{"formula": "LaMgGa3", "sg": "I-4m2, No. 119", "xc": "r2SCAN", "n(Ga 4p) per atom summed over filled states": 2.4, "occupied Ga 4p band center relative to the Fermi level [eV]": -3.10}